Computed values

At the DFT (PBE) level, orthorhombic Pt4PbBi2Sb [Pmm2, orthorhombic] shows a cell parameter a of 4.365 Å, a lattice parameter b of 5.567 Å, a cell length c of 7.573 Å, a crystal density of 13.78 g/cc, an average nearest-neighbor distance of 2.812 Å and a minimum first-shell distance around Pb of 2.916 Å.